{"formula": "a-SiO2 with an OH site density of 4.1 sites/nm²", "case": "reaction [C4H11O2Si]* + Mo(CO)6 → [C4H11O2Si]Mo(CO)5* + CO at a full inhibitor layer of butyltrihydroxysilane (bound by Si(nBu)(OH)3 + H* → SiC4H11O2* + H2O; 2.8 per nm²), 1.45 nm² cell", "xc": "optB88-vdW//r²SCAN+rVV10", "remark": "not checked against measurements; one patch of a glass that a learned potential made; the slab has a lower form", "energy change of reaction from isolated reactants to adsorbed products [eV]": 0.10}
{"formula": "β-Si3N4 (0001) slab with 6.0 surface NH2 and 6.0 surface NH per square nanometer", "case": "etch step (*N)2(*NH)SiF + PF3(g) → (*N)2SiF2 + *NH(PF2) (PF3 breaking the Si-N back bond (to *NH)), 1.50 nm² cell", "xc": "rev-vdW-DF2//r²SCAN+rVV10", "remark": "not checked against measurements", "ΔE_rxn (separated reactants → product) [eV]": 2.71}
{"formula": "the reaction Ta(NH)I* → Ta(HI)N* on N-terminated ε-TaN(10-11)", "xc": "rev-vdW-DF2", "remark": "this method puts whole depositions too far uphill", "reaction energy relative to isolated adsorbed species, without coadsorbate interactions [eV]": 2.09}
{"formula": "the reaction BHOH* → BH* + OH* on Mo(321)", "xc": "r²SCAN+rVV10//rev-vdW-DF2", "remark": "not checked against measurements", "reaction energy relative to isolated adsorbed species, without coadsorbate interactions [eV]": -0.69}
{"formula": "bare Ru(0001) slab", "case": "reaction Ru(tmm)(CO)3 → Ru(tmm)(CO)2* + CO* (Ru(tmm)(CO)3 = tricarbonyl(trimethylenemethane)ruthenium) at a full inhibitor layer of pyridine (bound by pyridine → pyridine*; 2.5 per nm²), 1.57 nm² cell", "xc": "r²SCAN+rVV10", "remark": "not checked against measurements; the inhibitors move aside, over an unknown barrier", "energy change of reaction from isolated reactants to adsorbed products [eV]": -1.05}
{"formula": "otherwise H-covered 4H-SiC(000-1) with bilayer steps", "case": "reaction SiH3* + H* → SiH2* + H2(g) (elimination from an adsorbed fragment; the group's H leaves with the other site's H) at two neighbouring atoms of a step's edge (Si-SiH3 and Si-H), 2.62 nm² cell", "xc": "HSE06-D3(BJ)//r²SCAN+rVV10 with a ωB97M-V cluster correction", "remark": "not checked against measurements", "reaction energy with products at infinite separation [eV]": 1.64, "pre-desorption reaction energy (to adsorbed products) [eV]": 1.57, "desorption energy of the volatile product [eV]": 0.07}
{"formula": "silicon-rich a-SiN:H ([H] = 13 at.%, cell composition Si52N56H16)", "case": "reaction Si-N + H2 → Si-H + H-N of one molecule with one Si-N bond, at one 1.79 Å bond picked for a low product, with the attacked Si bonded to 3 N and 1 Si, and the leaving N to 3 Si at angles of 111° and 128° to the bond", "xc": "rev-vdW-DF2 on r²SCAN+rVV10 geometries", "remark": "the same calculation in r2SCAN+rVV10 missed its lab check on reaction energies; the glass is a bond-switching model", "ΔE_r with respect to the isolated gas molecule and the empty glass host (exothermic if < 0) [eV]": -0.52}
{"formula": "the reaction CHNH2* → CHNH* + H* on Mo/Si-terminated tetragonal MoSi2(110)", "xc": "rev-vdW-DF2", "remark": "not checked against measurements", "reaction energy relative to isolated adsorbed species, without coadsorbate interactions [eV]": -0.65}
{"formula": "reaction Al(acac)* → Al* + acac* on Al/Ir-terminated IrAl(110)", "case": "acac: acetylacetonate", "xc": "r²SCAN+rVV10//rev-vdW-DF2", "remark": "this method puts whole depositions too far uphill", "reaction energy relative to isolated adsorbed species, without coadsorbate interactions [eV]": 1.50}
{"formula": "otherwise Cl-covered Si(001)-2×1", "case": "reaction SiHCl(g) → SiHCl* (addition to dangling bonds; the Si atom bridges the two sites) at the two atoms of one dimer (bare Ge and bare Ge), 2.36 nm² cell", "xc": "rev-vdW-DF2//r²SCAN+rVV10", "remark": "not checked against measurements", "reaction energy ΔE, separated reactants → product [eV]": -2.49}
{"formula": "hydroxylated m-ZrO2(-111) surface (4.5 bridging OH/nm²)", "case": "reaction [C2H5O]* + HfCl4 → Cl* + [C2H5O]HfCl3* at a full inhibitor layer of ethanol (bound by EtOH + OH* → C2H5O* + H2O; 4.5 per nm²), 1.33 nm² cell", "xc": "ωB97M-V//r²SCAN+rVV10", "remark": "not checked against measurements; in the adsorbed product the ligand only bridges to the surface; other bonds change too", "energy change of reaction from isolated reactants to adsorbed products [eV]": -2.87}
{"formula": "bond cleavage in MoONCl3* yielding MoONCl2* and Cl* on the Mo/N-terminated (001) facet of β-phase Mo2N", "xc": "rev-vdW-DF2", "remark": "this method puts whole depositions too far uphill", "reaction energy relative to isolated adsorbed species, without coadsorbate interactions [eV]": -1.40}
{"formula": "Rh(CH3)(PF3)2* → Rh(PF3)2* + CH3* on Rh(111)", "xc": "rev-vdW-DF2", "remark": "this method puts whole depositions too far uphill", "reaction energy relative to isolated adsorbed species, without coadsorbate interactions [eV]": -0.07}
{"formula": "Co(CO)4* → Co(CO)3* + CO* on Si/CoSi2(111) (Si-terminated substrate, 16.1 added Si/nm²)", "case": "1.12 nm² cell", "xc": "optB88-vdW//rev-vdW-DF2", "remark": "this method puts whole depositions too far uphill", "reaction energy relative to isolated adsorbed species, without coadsorbate interactions [eV]": 0.79}
{"formula": "SiClCH2CHCH2(ads) → SiCH2CHCH2(ads) + Cl(ads) on Si-terminated PtSi(011) (axes b < a < c)", "xc": "optB88-vdW//rev-vdW-DF2", "remark": "not checked against measurements", "reaction energy relative to isolated adsorbed species, without coadsorbate interactions [eV]": -0.11}
{"formula": "Pt(111) at a terrace loading of 0.9 O/nm²", "case": "etch step *PtO + *O → PtO2(g) (the Pt is an adatom, and takes O from the terrace), 1.07 nm² cell", "xc": "RPBE//r²SCAN+rVV10", "remark": "not checked against measurements; a structure isn't fully relaxed; its electronic state is in doubt", "reaction energy to the most stable adsorbed product state found [eV]": -0.35, "ΔE_des of the volatile product from its most stable adsorbed configuration located [eV]": 1.61}
{"formula": "breakdown of CH3CCHCCH2 already adsorbed on Al/Rh-terminated RhAl(110) into CH3CCH* and CH2C*", "xc": "RPBE//rev-vdW-DF2", "remark": "not checked against measurements", "reaction energy relative to isolated adsorbed species, without coadsorbate interactions [eV]": 0.04}
{"formula": "reaction Ti(N(CH3)2)* + H* → Ti* + HN(CH3)2* on Si/Ti-terminated C54-TiSi2(131) (axes a < b < c)", "xc": "r²SCAN+rVV10//rev-vdW-DF2", "remark": "this method puts whole depositions too far uphill", "reaction energy relative to isolated adsorbed species, without coadsorbate interactions [eV]": 0.37}
{"formula": "reaction Ta(CH3C(CH2)(CH3)N)(N(CH3)2)3* → Ta(N(CH3)2)3* + CH3C(CH2)(CH3)N* on Si-terminated TaSi2(10-12)", "xc": "r²SCAN+rVV10//rev-vdW-DF2", "remark": "this method puts whole depositions too far uphill", "reaction energy relative to isolated adsorbed species, without coadsorbate interactions [eV]": -1.53}
{"formula": "the reaction Al(Me-amd)Cl2* → Al(Me-amd)Cl* + Cl* on Al/Sc-terminated Al3Sc(111)", "case": "Me-amd: N,N'-dimethylacetamidinate", "xc": "optB88-vdW//rev-vdW-DF2", "remark": "this method puts whole depositions too far uphill; a pose with a barely broken bond is lower", "reaction energy relative to isolated adsorbed species, without coadsorbate interactions [eV]": -0.26}
{"formula": "amorphous Al2O3 with 7.2 OH per nm²", "case": "reaction MoCl5 → MoCl4* + Cl* at a full inhibitor layer of hexanethiol (bound by HexSH + OH* → C6H13S* + H2O; 4.5 per nm²), 1.11 nm² cell", "xc": "r²SCAN+rVV10", "remark": "not checked against measurements; a surface atom is drawn up, over an unknown barrier; one patch of a glass that a learned potential made; the slab has a lower form", "energy change of reaction from isolated reactants to adsorbed products [eV]": 0.73}
{"formula": "amorphous Ta2O5", "case": "reaction Ta-O + H2 → Ta-H + H-O of one molecule with one Ta-O bond, mean over 3 typical bonds", "xc": "r²SCAN+rVV10", "remark": "this method missed its lab check on reaction energies; a learned potential made the glass; the search is unsure in glasses with a metal; reducing the cations instead may be far more favourable; at some sites the attacked bond doesn't fully break", "ΔE_r with respect to the isolated gas molecule and the empty glass host (exothermic if < 0) [eV]": 1.31}
{"formula": "bare W(110) slab", "case": "reaction Ta(NtBu)(NMe2)3 → Ta(NtBu)(NMe2)2* + NMe2* (Ta(NtBu)(NMe2)3 = (tert-butylimido)tris(dimethylamido)tantalum) at a full inhibitor layer of aniline (bound by aniline → C6H6N* + ½ H2; 2.0 per nm²), less one molecule per cell,, 1.48 nm² cell", "xc": "r²SCAN+rVV10", "remark": "not checked against measurements", "energy change of reaction from isolated reactants to adsorbed products [eV]": -2.36}
{"formula": "SiOCN glass (H atomic fraction 11%, model stoichiometry Si40O40N18C10H14)", "case": "reaction Si-N + HF → Si-F + H-N of one molecule with one Si-N bond, at one 1.75 Å bond picked for a low product, with the attacked Si bonded to 2 O and 2 N, and the leaving N to 3 Si at angles of 125° and 126° to the bond", "xc": "PBE0-D3(BJ) on r²SCAN+rVV10 geometries", "remark": "the same calculation in r2SCAN+rVV10 missed its lab check on reaction energies; the glass is a bond-switching model", "ΔE_r with respect to the isolated gas molecule and the empty glass host (exothermic if < 0) [eV]": -1.58}
{"formula": "SiBr3* → SiBr2* + Br* on the Si-terminated tetragonal WSi2(112) surface", "xc": "optB88-vdW//rev-vdW-DF2", "remark": "not checked against measurements", "reaction energy relative to isolated adsorbed species, without coadsorbate interactions [eV]": -0.42}
{"formula": "a-HfO2 with an OH site density of 6.7 sites/nm²", "case": "reaction O-H* + Hf(NMe2)4 → O-Hf(NMe2)3* + HNMe2 (Hf(NMe2)4 = tetrakis(dimethylamido)hafnium) at a full inhibitor layer of hexanethiol (bound by HexSH + OH* → C6H13S* + H2O; 4.2 per nm²), 1.19 nm² cell", "xc": "rev-vdW-DF2//r²SCAN+rVV10", "remark": "not checked against measurements; one patch of a glass that a learned potential made", "energy change of reaction from isolated reactants to adsorbed products [eV]": 2.27, "ΔE_r for non-interacting reactants going to non-interacting products [eV]": 0.54}
{"formula": "*CH2CH → *C2H2 + *H on NiSi2(111) (Si-terminated)", "xc": "RPBE//rev-vdW-DF2", "remark": "not checked against measurements", "reaction energy relative to isolated adsorbed species, without coadsorbate interactions [eV]": 0.61}
{"formula": "a-SiC:H with 42 at.% H (modeled as Si40C44H60)", "case": "reaction Si-CH3 + NH3 → Si-NH2 + CH4 of one molecule with one Si-CH3 bond, at one 1.86 Å bond picked for a low product, with the attacked Si bonded to 4 C, and the leaving C to 3 H and 1 Si at angles of 107°, 113° and 114° to the bond", "xc": "r²SCAN on r²SCAN+rVV10 geometries", "remark": "the same calculation in r2SCAN+rVV10 missed its lab check on reaction energies; the glass is a bond-switching model", "E(reacted glass) + E(gas-phase by-product) − E(pristine glass) − E(gas-phase reactant) [eV]": -0.88}
{"formula": "CH3C(CH2)NH(ads) → CH3C(CH2)N(ads) + H(ads) on the Cu(111) surface", "xc": "RPBE//rev-vdW-DF2", "remark": "not checked against measurements", "reaction energy relative to isolated adsorbed species, without coadsorbate interactions [eV]": 0.72}
{"formula": "CH2C* + O* -> CHC* + OH* on Ir (111)", "xc": "optB88-vdW//rev-vdW-DF2", "remark": "not checked against measurements", "reaction energy relative to isolated adsorbed species, without coadsorbate interactions [eV]": 0.97}
{"formula": "*HCHO → *CH2 + *O on NbSi2(10-12) (Si-terminated)", "xc": "rev-vdW-DF2", "remark": "not checked against measurements; the surface itself rearranges", "reaction energy relative to isolated adsorbed species, without coadsorbate interactions [eV]": -1.43}
{"formula": "C2H2(ads) → CHC(ads) + H(ads) on NiAl(110) with mixed Al/Ni termination", "xc": "rev-vdW-DF2", "remark": "not checked against measurements", "reaction energy relative to isolated adsorbed species, without coadsorbate interactions [eV]": 0.48}